Calculated properties

* Cu3Ru (space group P-6m2): mBEEF average DOS within approximately ±0.2 eV of the Fermi level 0.679 states/eV per atom
* ScRbTe2 (space group P63/mmc), under biaxial strain of +0.8% in the (0001) plane: DD-PBE0 theoretical band gap Eg 1.8 eV